1. V_O + H near the interface of amorphous Al₂O₃ on beta-Ga₂O₃(2̄01), 3.3 Å inside β-phase Ga₂O₃ from interface #1: r²SCAN (remark: one site in one model; the passivant doesn't stay bonded at the defect; not checked against measurements) binding energy (positive if bound) relative to interstitial H 4.3 Å into the β-Ga2O3 (Fermi level at the VBM of β-Ga2O3) -0.61 eV